Calculated properties

H3PO4-assisted hydrolysis of the Si–N bond in the silicon nitride cluster model Si(NHSiH3)2F-NHSiH3 in aqueous solution, associative attack at 1 molar etchant, with 3 more water molecules included explicitly | PBE0-D3(BJ)/SMD//B3LYP-D4 (remark: this method missed its lab check) | ΔG(separated reactants → TS2) at 25 °C (H transfer) 32.7 kJ mol⁻¹ | Gibbs free energy change from the separated reactants to the second intermediate, an adduct, at 25 °C 6.9 kJ mol⁻¹ | G(TS3, H transfer) − G(isolated reactants) at 25 °C 31.0 kJ mol⁻¹
reaction Ru(hfac)2(CO)2(g) + 11 HCHO(g) → Ru(s) + 3 C2H4(g) + 17 CO(g) + 12 HF(g), hfac: hexafluoroacetylacetonate | ωB97M(2) with measured sublimation enthalpies (remark: the same calculation in ωB97M-V missed its lab check) | enthalpy change of the reaction at 298 K -1.84 eV
cubic BN, Ti_B center, charge 0, spin 1/2, about D2d symmetry, nucleus: B with 4 N at 1.56 to 1.57 Å, 3.61 Å from the atom with the most spin, mean of 4 alike | HSE06 | boron-11 quadrupole coupling constant (QCC) -0.05 MHz | N↑ − N↓ in the atom's Voronoi cell 0.000 electrons
β-Ga2O3 (space group C2/m), Fe on Ga's site next to interstitial H, on the Ga site with 6 O neighbours at a mean 2.00 Å, net spin 4 μB at charge +2 and 5 μB at charge +1 | HSE06 (remark: the pair isn't bound at some charges; such barriers missed their lab check, and real ones can be far lower) | height of the crossing point above the initial-state minimum in the configuration coordinate diagram, electron capture at q = +2 1.19 eV
amorphous HfO2 surface at a coverage of 6.7 OH per nm², surface Hf atom (bonded to 6 O, and to N of the adsorbate; 3.2 Å below the adsorbate-free surface's top heavy atom) beside intact adsorbed SiH3(NEt2), coverage 0.84 × 10¹⁴ cm⁻² | PBEsol ΔSCF on r2SCAN+rVV10 geometries (remark: its lab check passed, but had no case like this; one small patch, and a learned potential made the glass; less sure for a transition metal in a compound) | Hf 4f7/2 relative binding energy (substrate line set to zero) 0.28 eV
activated complex of the gas-phase oxygen transfer RhCl(PF3)2 + N2O → RhOCl(PF3)2 + N2, on the S = 1 surface | ωB97X-D3(BJ) | modulus of the imaginary frequency ω‡ 659 cm⁻¹ | overall charge on the first reactant's atoms by Hirshfeld (stockholder) partitioning 0.14 e | integrated spin density on the atoms of reactant 1 1.57
NiSi (space group Pnma), interstitial I, most stable site, I takes a site of Si and pushes that atom out, I next to 5 Ni and 3 Si, one Si atom moved from its own site to a site of Ni, host Ni displaced off the lattice sites | r²SCAN | QTAIM atomic charge q(I) -0.08 e | V_Bader(I) 20.3 Å^3
clean (-111)-oriented monoclinic ZrO2 surface, Mg atom (bonded to 3 C, and to 3 O of the surface) of intact adsorbed MgCp2, coverage 0.75 × 10¹⁴ cm⁻² | PBEsol ΔSCF on r2SCAN+rVV10 geometries (remark: not checked against measurements; partly dissociated, with a bond stretched by over 18%) | Mg 2p3/2 CLS relative to Mg with 10 C neighbors in gaseous Mg(C5H5)2 -1.47 eV
an extra Ar atom in amorphous WSi2, in one cell, at the most stable site, with nearby atoms Si 2.72, Si 2.78, Si 2.86, Si 2.92, Si 3.05, Si 3.13, Si 3.37, W 3.37, Si 3.40, Si 3.42, Si 3.43, W 3.44, W 3.63, W 3.70, W 3.72, W 3.73, W 4.07, W 4.19 Å away, without zero-point energy | RPBE on rescaled r2SCAN geometries (remark: not checked against measurements; a site's energy may be too low, if the glass itself settled; a most stable site has a host atom moved to another place, and a lower one may have been missed; a learned potential made the glass) | E_sol per atom at the most stable site, Ar gas reference 4.00 eV
A-type La2O3, La-site vanadium, net magnetization 2 μB (q = 0), 3 μB (q = -1) | DD-r2SCAN | acceptor ionization energy (0/−) 4.67 eV | Ec − ε(0/−) 1.36 eV
an O vacancy near the interface of amorphous ZrO2 on amorphous SiO2, 1.3 Å into the amorphous ZrO2 from interface 2, at a site bonded to 3 Zr | HSE06 (remark: one site in one model; a metastable level; this method missed its lab check) | thermodynamic transition level ε(+1/0) relative to the valence band maximum of amorphous ZrO2 3.80 eV | trap level (+1/0) below EC of a-ZrO2 1.26 eV | thermodynamic transition level ε(+1/0) relative to the valence band maximum of amorphous SiO2 4.29 eV | trap level (+1/0) below EC of a-SiO2 3.19 eV
amorphous SiO2 surface with an F coverage of 4.1 nm⁻², etch step (*O)2SiF2 + F(g) → (*O)SiF3 + *O• (F• breaking the Si-O back bond, from the Si side; once the site has reacted with 1 HF), one Si at the site coordinated before the step to F at 1.56 and 1.57 Å and O at 1.60 and 1.60 Å, 1.45 nm² simulation cell | r2SCAN+rVV10 (remark: one patch of a glass that a learned potential made; one site of one small amorphous model; the surface is metastable, as it has a lower form) | ΔZPE_ads (before reaction) 0.03 eV | zero-point energy correction to the reaction energy, from separated reactants to product 0.02 eV
SiO2 on the polar faces of 4H-SiC (model 4), Si atom (bonded to 3 C at 1.84 to 1.87 Å and 1 O at 1.85 Å; bonded to the added O; 3.3 Å into the 4H-SiC from the interface at the Si face (0001) of 4H-SiC) at a regular C-C bond with added O (charge +2; 0.9 Å into the 4H-SiC from the interface at the Si face (0001) of 4H-SiC) in a stack | r2SCAN ΔSCF on HSE06 geometries (remark: atoms' shifts narrowly missed their lab check; one small model of the interface; atoms move off their sites; the passivant doesn't stay bonded at the defect; a bond of the stack has broken; the named bond stays whole, and another breaks; the frozen core made Si's shifts 12% too large in test molecules) | Si 2p core-level shift relative to the same atom in the defect-free structure 1.95 eV
2H-AlN, Zr_Al–C_N complex, minimum-energy configuration at every charge state | HSE06 (remark: not checked against measurements) | change in defect formation energy at -1.5% volumetric strain under hydrostatic deformation, charge state 0 233 meV | change in defect formation energy at +1.5% volumetric strain under hydrostatic deformation, charge state 0 -226 meV | formation enthalpy change of the defect in charge state 0 with -2% equibiaxial strain in the (001) plane 666 meV | formation enthalpy change of the defect in charge state 0 with +2% equibiaxial strain in the (001) plane -640 meV | formation energy at -1% strain under [100] uniaxial stress relative to the unstrained crystal, charge state 0, energetically most favourable orientation 114 meV | formation energy at +1% strain under [100] uniaxial stress relative to the unstrained crystal, charge state 0, energetically most favourable orientation -118 meV
clean InP(110) slab, C atom (bonded to 3 H and Si; one of 3 alike) of intact adsorbed SiMe3Cl, coverage 0.68 × 10¹⁴ cm⁻² | r2SCAN+rVV10 | length of the C–H bond 1.09 angstrom | length of the C–Si bond 1.85 angstrom | Δz above the uppermost heavy atom of the adsorbate-free surface 4.2 angstrom
H interstitial in an amorphous In-W mixed oxide (In:W = 14:1 by moles of metal), 156-atom model no. 4, EF = E_CBM, chemical potential from ½H2 | DD-PBE0 (remark: a learned potential made the glass; the activation energy is too high, to judge by measurements on In-Ga-Zn oxides) | ΔEf(min) + ΔEm(long-range) for charge state +1 -0.05 eV
wurtzite GaN, S_N–Fe_Ga complex, charge +1, spin 5/2, about C3v symmetry, nucleus: Fe with 3 N at 1.93 Å and 1 S at 2.29 Å, part of the defect and with the most spin | r2SCAN on HSE06 geometries | N↑ − N↓ in the atom's Voronoi cell 3.921 electrons
4H-SiC, Ga_Si–B_Si complex, 4H polytype, charge 0, on the Si site with 4 C at 1.89 to 1.90 Å, atom: B with 4 C at 1.63 to 2.10 Å, part of the defect | r2SCAN ΔSCF (remark: such values missed their lab check, which had only other elements) | B 1s core-level binding energy shift relative to substitutional B on the Si site in charge state -1 0.57 eV | initial-state component of the B 1s XPS chemical shift, referenced to boron substituting for silicon in the -1 charge state 0.64 eV | final-state relaxation contribution to the B 1s BE shift (reference: B on the Si sublattice at charge -1) -0.07 eV
thermal ALD of Ir on Ir(100) using CpIr(COD) and CH3OH, doses: 10 Pa for 2 s then 100 Pa for 10 s, with 5 s purges, cod: 1,5-cyclooctadiene | a mean-field microkinetic model on rev-vdW-DF2 (worse than guessing on published processes) (remark: this model missed its lab check; the model has no sink for the precursor's carbon, so any that stays limits growth; no growth of Ir, with solid C favoured; that may be false, as this functional puts deposition too far uphill) | net Ir GPC at 100 °C 0.00 atoms/nm² | net Ir GPC at 200 °C 0.00 atoms/nm² | net Ir GPC at 300 °C 0.00 atoms/nm² | net Ir GPC at 400 °C 0.00 atoms/nm²
β2 phase of the otherwise clean GaAs(001)-(2×4) surface, reaction C2H5* + H* → C2H6(g) (recombinative desorption) at a threefold atom at the trench's edge and the dimer atom that it bears (Ga-C2H5 and As-H), 2.55 nm² slab cell | HSE06-D3(BJ)//r2SCAN+rVV10 (remark: not checked against measurements; the surface rearranged as it relaxed) | E_rxn to fully separated products 0.18 eV | pre-desorption reaction energy (to adsorbed products) -0.21 eV | desorption energy of the gaseous product 0.38 eV
indium gallium oxide (amorphous, 2 In per 1 Ga), In atom (bonded to 6 O; 3.94 Å from the defect) at an O vacancy holding one H (charge -1; as H on metal; the missing O was bonded to 4 In; nearest metals In at 2.0 Å, In at 2.2 Å, In at 2.4 Å, In at 2.6 Å and Ga at 3.4 Å) | r²SCAN (remark: such values missed their lab check, which had only other elements; a learned potential made the glass; it may ionize in a larger cell; metals trap two of the electrons, and in HSE06 such forms are almost never as stable as charge +1; includes a lasting rearrangement of the glass) | QCC C_Q for In-115 -207 MHz | asymmetry ηQ of the quadrupole coupling tensor 0.74
MgZnO2 (space group Pmc21), interstitial C, an ordered alloy, in the growth that favours it most, with chemical potentials relative to the elements of 0 eV for C | r2SCAN with HSE06 band edges (remark: a lower state may be missing; not checked against measurements) | defect formation energy ΔHD,q (q = +2, EF = EV) -0.44 eV | defect formation energy ΔHD,q (q = +1, EF = EV) 1.90 eV | defect formation energy ΔHD,q (q = 0, EF = EV) 4.79 eV | defect formation energy ΔHD,q (q = -1, EF = EV) 8.99 eV | defect formation energy at mid-gap 3.43 eV
cyclo[CH2CH2CH2CHCH](ads) on Ni2Al3(10-11), Al-terminated | optB88-vdW//rev-vdW-DF2 (remark: the same calculation in rev-vdW-DF2 missed its lab check) | E_ads (negative if bound) -1.72 eV | reaction energy of formation from gaseous CH4 and gaseous H2 3.09 eV
dissociation of adsorbed Al(N(CH3)2)2(EtCp) into Al(N(CH3)2)(EtCp) and N(CH3)2, both adsorbed, on Al/Ru-terminated RuAl(110) | harmonic transition-state theory on r2SCAN+rVV10//rev-vdW-DF2 (remark: the same calculation in rev-vdW-DF2 missed its lab check on barriers; the slab's lower magnetic state isn't used) | log₁₀ of the surface reaction probability per collision from the gas phase at 300 °C 0.0